Be(NH3)2Cl2 in P21/c
functional: r2SCAN+rVV10
hole mass (at 16° from the normal to the ab plane): 5.1 m_e
hole mass (at 16° from a): 6.3 m_e
hole mass (along b): 14 m_e

intermetallic Fe₂Pd₅Cu in I4/mmm, No. 139
functional: r²SCAN
largest spin moment within a sphere: 3.58 μB
best other order less best altermagnet: -138 meV per magnetic atom

intermetallic CaAuIn₆ in P4/mmm, No. 123
functional: r²SCAN
width of hyperbolic range: 0.00 eV
mean interband ε2 from 800 to 2500 nm: 40

calcium zinc rhodium oxide (Ca₂ZnRhO₅) in Cmc2₁, No. 36
functional: HSE
sizes of the largest moments within atomic spheres (Rh): 0.56 μB

intermetallic FeCo₂Ga₄ in I4/mmm, No. 139
functional: r²SCAN
magnetic moment: 0.03 μB per atom

europium gallium oxide (Eu₃GaO₆) in Cmc2₁, No. 36
functional: r²SCAN
energy above hull: 0.0 meV/atom
cohesive energy: 5.55 eV/atom
density: 7.33 g/cm³

actinium neptunium oxide (Ac₆NpO₁₂) in R-3, No. 148
functional: r2SCAN+U
mean Bader basin volume (Ac): 22.6 Å³
mean Bader basin volume (Np): 14.7 Å³
mean Bader basin volume (O): 16.4 Å³

InAgGeS₃ in Cmcm, No. 63
functional: r²SCAN
field gradient Vzz (Ge): 9.88 ×10²¹ V/m²
field gradient's asymmetry (Ge): 0.87
quadrupole coupling size (Ge): 46.8 MHz
highest NQR line (Ge): 7.30 MHz

intermetallic MoCrRuPt in Pmmm, No. 47
functional: r²SCAN
magnetisation: 0.34 T
spin polarisation at Fermi level: -42 %

C₃₂H₃₂N₂O₄S₄ in P-1, No. 2
functional: r2SCAN+rVV10
electron effective mass: 3.30 electron masses

rubidium silver fluoride (Rb₄Ag₃F₁₀) in I4/mmm, No. 139
functional: r²SCAN
plasma frequency: 2.38 eV
rms Fermi velocity: 3.99 ×10⁵ m/s
resistivity times mean free path: 35.6 ×10⁻¹⁶ Ω m²
lowest plasma frequency: 0.05 eV
highest plasma frequency: 2.92 eV
resistivity times mean free path along best axis: 23.7 ×10⁻¹⁶ Ω m²

intermetallic NbV₂Mo in Pmma, No. 51
functional: r²SCAN
wavelength (dip in reflectance): 420 nm
reflectance (dip in reflectance): 55 %